Simulation summary

HfTiZr2Co2Si4 (C222) by LDA (remark: doubtful: it includes the strain energy of another functional's geometry) -> HfZrCoSi<sub>2</sub>–TiZrCoSi<sub>2</sub> mixing energy (I-4m2 endmembers as reference) 3.871 meV/atom